DFT results

Crystal & Symmetry & Case & Functional & Result \\
\hline
WVS2Te2 & P-6m2 & ferromagnetic configuration & rev-vdW-DF2 & DOS within ~0.4 eV of E$_F$ 0.652 states/eV per atom; spin polarisation in the vicinity of the Fermi level -12.41 %; max. atomic spin moment m$_s$ 0.492 μB \\
Pt$_8$La$_2$P & Amm2 & - & TPSS & DOS within ~0.4 eV of E$_F$ 0.455 states/eV per atom \\